## gas-phase reaction between SiH2Cl2 and atomic O yielding SiHCl2 and OH by abstraction
transition-state theory with Eckart tunneling on ωB97M-V//ωB97X-D3(BJ) results
decadic logarithm of the fraction of reactive collisions in the infinite-pressure limit at 100 °C: -2.9
decadic logarithm of the fraction of reactive collisions in the infinite-pressure limit at 200 °C: -2.8
decadic logarithm of the fraction of reactive collisions in the infinite-pressure limit at 300 °C: -2.7
decadic logarithm of the fraction of reactive collisions in the infinite-pressure limit at 400 °C: -2.6

## clean TiN (100) facet, reaction [C2H5O]* + MoOCl4 → Cl* + [C2H5O]MoOCl3 at a full inhibitor layer of ethanol (bound by EtOH → C2H5O* + ½ H2; 6.7 per nm²), less one molecule per cell,, surface cell area 1.78 nm², p = 10 Pa
transition-state theory on r2SCAN+rVV10 results
remark: not checked against measurements; no saddle was found; the products lie above the transition state; with estimated vibrations
log10 of the reactive sticking probability at 400 °C: 0.0